{"compound": "ZnCdAsI", "space_group": "R3m", "method": "r²SCAN + spin-orbit coupling", "valence-band spin splitting Δv [meV]": 0.00, "spin splitting of the conduction band [meV]": 0.00, "CB spin-splitting coefficient α [eV Å]": 0.25}